ωB97X-D3(BJ) predicts that gaseous SnCl3(OiPr)⁺ (doublet, cation of: trichloro(isopropoxo)tin) (remark: the ion is at best metastable) has a Hirshfeld charge on Sn of 0.69 e, a lowest net atomic charge on Cl from Hirshfeld population analysis of -0.06 e, a most positive Hirshfeld charge on a single Cl atom of -0.04 e, a net charge on the O-i-Pr group from Hirshfeld population analysis of 0.47 e, a Hirshfeld spin population ρ_spin(Sn) of 0.01 and a lowest spin population on an individual chlorine atom from Hirshfeld analysis of 0.00.
ωB97X-D3(BJ) predicts that gaseous SnHBr3⁺ (doublet, cation of: tribromohydridotin) has a Hirshfeld charge on Sn of 0.61 e, a Hirshfeld charge on H of 0.03 e, a lowest net atomic charge on Br from Hirshfeld population analysis of 0.04 e, a most positive Hirshfeld charge on a single Br atom of 0.17 e, a Hirshfeld spin population ρ_spin(Sn) of 0.01 and a Hirshfeld spin population ρ_spin(H) of 0.00.
ωB97X-D3(BJ) gives gaseous SnH2I2⁻ (doublet, anion of: dihydridodiiodotin) a Hirshfeld charge on Sn of 0.09 e, a Hirshfeld charge per H atom of -0.12 e, a Hirshfeld charge per I atom of -0.42 e, a Hirshfeld spin population ρ_spin(Sn) of 0.49, a per-atom H Hirshfeld spin population of 0.04 and a per-atom I Hirshfeld spin population of 0.21.
ωB97X-D3(BJ) predicts that gaseous SnH3(OSiMe3) (name: trihydrido(trimethylsiloxo)tin) has a Hirshfeld charge on Sn of 0.51 e, a q_Hirshfeld of each terminal H on the central Sn of -0.09 e and a Hirshfeld charge on the trimethylsiloxo ligand of -0.26 e.
ωB97X-D3(BJ) predicts that gaseous SnH2F2⁻ (doublet, anion of: difluorodihydridotin) has a Hirshfeld charge on Sn of 0.17 e, a Hirshfeld charge per H atom of -0.14 e, a Hirshfeld charge per F atom of -0.44 e, a Hirshfeld spin population ρ_spin(Sn) of 0.70, a per-atom H Hirshfeld spin population of 0.05 and a per-atom F Hirshfeld spin population of 0.10.
ωB97X-D3(BJ) predicts that gaseous Sn(NEtMe)3⁺ (singlet, cation of: tris(ethylmethylamido)tin) (remark: the ion is at best metastable) has a Hirshfeld charge on Sn of 0.77 e, a least positive Hirshfeld charge on one ethylmethylamido ligand of 0.05 e and a most positive Hirshfeld charge on one ethylmethylamido ligand of 0.09 e.
ωB97X-D3(BJ) gives gaseous SnH2(PMe3)⁺ (doublet, cation of: dihydrido(trimethylphosphine)tin) a Hirshfeld charge on Sn of 0.41 e, a q_Hirshfeld of each terminal H on the central Sn of -0.04 e, a Hirshfeld charge on the trimethylphosphine ligand of 0.68 e, a Hirshfeld spin population ρ_spin(Sn) of 0.77, a Hirshfeld spin population of each monatomic H ligand on the central Sn of 0.06 and a trimethylphosphine ligand spin population (Hirshfeld analysis) of 0.10.
ωB97X-D3(BJ) gives gaseous SnH3(NMe2)⁺ (doublet, cation of: (dimethylamido)trihydridotin) a Hirshfeld charge on Sn of 0.61 e, a q_Hirshfeld of each terminal H on the central Sn of -0.03 e, a Hirshfeld charge on the NMe2 ligand of 0.49 e, a Hirshfeld spin population ρ_spin(Sn) of 0.02, a Hirshfeld spin population of each monatomic H ligand on the central Sn of 0.01 and a Hirshfeld α − β electron population of the N(CH₃)₂ fragment of 0.96.
ωB97X-D3(BJ) gives gaseous SnMe2(NH2)⁻ (singlet, anion of: amidodimethyltin) a Hirshfeld charge on Sn of -0.02 e, a lowest Hirshfeld charge on a single methyl ligand of -0.33 e, a most positive Hirshfeld partial charge among the CH3 ligands of -0.31 e and an amido ligand charge (Hirshfeld) of -0.35 e.
ωB97X-D3(BJ) gives gaseous SnH2 (name: tin dihydride) a Hirshfeld charge on Sn of 0.27 e and a Hirshfeld charge per H atom of -0.14 e.
ωB97X-D3(BJ) predicts that gaseous SnEt4⁺ (doublet, cation of: tetraethyltin) has a Hirshfeld charge on Sn of 0.61 e, a least positive Hirshfeld charge on one ethyl ligand of 0.02 e, a most positive Hirshfeld charge on one ethyl ligand of 0.32 e, a Hirshfeld spin population ρ_spin(Sn) of 0.16, a lowest Hirshfeld spin population on one ethyl ligand of 0.03 and a highest Hirshfeld spin population on one ethyl ligand of 0.74.
ωB97X-D3(BJ) predicts that gaseous Sn(iPr)(NMe2)3 (name: tris(dimethylamido)(isopropyl)tin) has a Hirshfeld charge on Sn of 0.61 e, a Hirshfeld charge on the isopropyl group of -0.06 e and a sum of Hirshfeld atomic charges within each NMe2 ligand of -0.18 e.
ωB97X-D3(BJ) predicts that gaseous Sn(acac)2 (name: bis(acetylacetonato)tin) has a Hirshfeld charge on Sn of 0.44 e and a Hirshfeld charge on each acetylacetonato ligand of -0.22 e.
ωB97X-D3(BJ) gives gaseous Sn(OH)(acac) (name: (acetylacetonato)(hydroxo)tin) a Hirshfeld charge on Sn of 0.45 e, a hydroxo ligand Hirshfeld charge q(OH) of -0.29 e and a Hirshfeld partial charge on the acetylacetonate (acac) group of -0.15 e.
ωB97X-D3(BJ) predicts that gaseous SnF(NH2)2⁻ (singlet, anion of: diamidofluorotin) has a Hirshfeld charge on Sn of 0.11 e, a Hirshfeld charge on F of -0.44 e and a Hirshfeld partial charge of each amido group of -0.34 e.
ωB97X-D3(BJ) gives gaseous SnMe3(NHtBu)⁻ (doublet, anion of: (tert-butylamido)trimethyltin) (remark: the ion is at best metastable) a Hirshfeld charge on Sn of 0.27 e, a lowest Hirshfeld charge on a single methyl ligand of -0.32 e, a most positive Hirshfeld partial charge among the CH3 ligands of -0.25 e, a Hirshfeld charge on the tert-butylamido ligand of -0.44 e, a Hirshfeld spin population ρ_spin(Sn) of 0.45 and a lowest Hirshfeld spin population among the CH3 ligands of 0.02.
ωB97X-D3(BJ) gives gaseous SnMe3(tBu) (name: (tert-butyl)trimethyltin) a Hirshfeld charge on Sn of 0.49 e, a net charge on each methyl ligand from Hirshfeld population analysis of -0.13 e and a sum of Hirshfeld atomic charges over the CMe₃ group of -0.10 e.
ωB97X-D3(BJ) gives gaseous SnH2F (name: fluorodihydridotin) a Hirshfeld charge on Sn of 0.46 e, a Hirshfeld charge per H atom of -0.07 e, a Hirshfeld charge on F of -0.32 e, a Hirshfeld spin population ρ_spin(Sn) of 0.75, a per-atom H Hirshfeld spin population of 0.10 and a Hirshfeld spin population ρ_spin(F) of 0.06.
ωB97X-D3(BJ) predicts that gaseous SnCl3Br⁺ (doublet, cation of: bromotrichlorotin) has a Hirshfeld charge on Sn of 0.67 e, a lowest net atomic charge on Cl from Hirshfeld population analysis of 0.00 e, a most positive Hirshfeld charge on a single Cl atom of 0.07 e, a Hirshfeld charge on Br of 0.27 e, a Hirshfeld spin population ρ_spin(Sn) of 0.01 and a lowest spin population on an individual chlorine atom from Hirshfeld analysis of 0.00.
ωB97X-D3(BJ) predicts that gaseous SnMe2F (name: fluorodimethyltin) has a Hirshfeld charge on Sn of 0.50 e, a net charge on each methyl ligand from Hirshfeld population analysis of -0.09 e, a Hirshfeld charge on F of -0.33 e, a Hirshfeld spin population ρ_spin(Sn) of 0.68, a Hirshfeld spin population on each methyl ligand of 0.14 and a Hirshfeld spin population ρ_spin(F) of 0.05.
ωB97X-D3(BJ) gives gaseous SnOF (name: fluorooxotin) a Hirshfeld charge on Sn of 0.59 e, a Hirshfeld charge on O of -0.27 e, a Hirshfeld charge on F of -0.32 e, a Hirshfeld spin population ρ_spin(Sn) of 0.03, a Hirshfeld spin population ρ_spin(O) of 0.95 and a Hirshfeld spin population ρ_spin(F) of 0.02.
ωB97X-D3(BJ) predicts that gaseous SnH3(OMe)⁺ (doublet, cation of: trihydrido(methoxo)tin) has a Hirshfeld charge on Sn of 0.69 e, a q_Hirshfeld of each terminal H on the central Sn of -0.01 e, a sum of Hirshfeld atomic charges over the OCH3 ligand of 0.36 e, a Hirshfeld spin population ρ_spin(Sn) of 0.01, a Hirshfeld spin population of each monatomic H ligand on the central Sn of 0.01 and a Hirshfeld spin population on the methoxy ligand of 0.97.
ωB97X-D3(BJ) gives gaseous SnEt2Cl⁺ (singlet, cation of: chlorodiethyltin) a Hirshfeld charge on Sn of 0.81 e, a Hirshfeld charge per ethyl ligand of 0.14 e and a Hirshfeld charge on Cl of -0.08 e.
ωB97X-D3(BJ) predicts that gaseous SnH2F2⁺ (doublet, cation of: difluorodihydridotin) has a Hirshfeld charge on Sn of 1.06 e, a lowest net atomic charge on H from Hirshfeld population analysis of 0.08 e, a most positive Hirshfeld charge on a single H atom of 0.22 e, a Hirshfeld charge per F atom of -0.19 e, a Hirshfeld spin population ρ_spin(Sn) of 0.19 and a lowest spin population on an individual hydrogen atom from Hirshfeld analysis of 0.03.